| compound | space group | functional | result |
|---|---|---|---|
| K3MoOS4H | Pmn2_1, #31 | r2SCAN+rVV10 | modulus of rigidity 12.2 GPa; elastic modulus 30.9 GPa; Poisson's ratio ν 0.26; ρ 2.47 g/cm^3; bulk modulus 21.5 GPa; universal elastic anisotropy (A_U) 0.05 |
| Co2GeP | P21/c | r2SCAN | formation enthalpy -0.38 eV/atom |
| V3OF5 | C2/m | r2SCAN+U shifted to the HSE06 gap | long-wavelength index of refraction 3.23; ion-clamped dielectric constant 10.4; RI at 589 nm 1.36; Δn (long-wavelength limit) 2.292; birefringence value (Δn) at λ = 589 nm 0.577; direct-transition absorption onset at α = 1 × 10⁴ cm⁻¹ 0.47 eV |
| NpPb2TeO8 | P2_1/c, #14 | r2SCAN shifted to the HSE06 gap | long-wavelength index of refraction 2.14; ion-clamped dielectric constant 4.58; RI at 589 nm 2.20; Δn (long-wavelength limit) 0.098; birefringence value (Δn) at λ = 589 nm 0.089; Abbe no. 24 |